## rhombohedral Al4C3 [R-3m], +3.38% shear strain between [0001] and [11-20]
DD-RSH-CAM results
theoretical smallest direct gap: 3.004 eV

## CCl2F2 [Fdd2], at 4 GPa
B1WC results
theoretical smallest direct gap: 7.308 eV

## Al7P4Sb3 [R3], -3% biaxial strain in the (11-20) plane, other dimensions held
HSE results
theoretical smallest direct gap: 2.034 eV
hole mass (harmonic mean over directions): 0.343 m_e
energy relative to the unstrained cell: 25.74 meV/atom
mean in-plane stress, positive in tension: -6.059 GPa

## BaZrS<sub>4</sub> [C2/c]
MGGAC results
theoretical smallest direct gap: 2.537 eV

## C26H20N2O4Te4 [C2/c]
DD-PBE0 results
theoretical smallest direct gap: 1.797 eV

## In4Ga3AlAs8 [P-4m2], -3% uniaxial strain along [110]
HSE results
theoretical smallest direct gap: 0.809 eV
energy relative to the unstrained cell: 4.943 meV/atom
uniaxial stress, positive in tension: -1.952 GPa

## Zn<sub>5</sub>HgS<sub>4</sub>Se<sub>2</sub> [P3m1]
HSE results
theoretical smallest direct gap: 1.851 eV

## CH<sub>2</sub>ClI [Pna2<sub>1</sub>]
HSE06+D3 results
theoretical smallest direct gap: 4.806 eV

## cubic SrTiO3 [Pm-3m], +4.5% shear strain between [001] and [110]
OFR2 results
theoretical smallest direct gap: 2.120 eV
experiment: unstrained SrTiO3 (cubic perovskite, Pm-3m): smallest direct gap = 3.75 eV

## Bi<sub>2</sub>Sb<sub>4</sub>O<sub>8</sub>BrCl [I4/mmm], cell parameters taken from In<sub>2</sub>Sb<sub>4</sub>O<sub>8</sub>BrCl
HSE results
theoretical smallest direct gap: 2.580 eV
hole mass (harmonic mean over directions): 0.587 m_e

## AlGaNb<sub>2</sub>O<sub>8</sub> [Cm]
r²SCAN results
theoretical smallest direct gap: 4.238 eV

## HfTi<sub>2</sub>S<sub>6</sub> [C2/m]
HSE results
theoretical smallest direct gap: 1.159 eV

## H3Se2 [P1], at 2 GPa
HSE06+D3 results
theoretical smallest direct gap: 3.715 eV

## C<sub>4</sub>H<sub>7</sub>BrINS<sub>2</sub> [Cc], -4.5% strain applied along the [100] axis
LDA results
theoretical smallest direct gap: 2.379 eV

## zinc-blende CdTe
GW (G₀W₀@PBE) results
theoretical smallest direct gap: 1.352 eV
experiment: band gap = 1.45 eV (298 K)

## AgAuN<sub>2</sub>O<sub>6</sub> [P2]
LDA results
theoretical smallest direct gap: 1.355 eV